{"formula": "Co(EtCp) adsorbed on Si-terminated CoSi2(111)", "xc": "rev-vdW-DF2", "shortest bond from adsorbate Co to surface Si [Å]": 2.47, "shortest bond from adsorbate Co to surface Co [Å]": 2.74, "longest C-C bond length within the adsorbate [Å]": 1.53, "longest Co-C bond length within the adsorbate [Å]": 2.14}